First-principles data

* WMoS3Se, free-standing 2D crystal: r2SCAN (remark: doubtful) CBM depth below vacuum 4.38 eV
* ordered SnSe0.5Te0.5, free-standing 2D crystal: r2SCAN-L CBM depth below vacuum 3.38 eV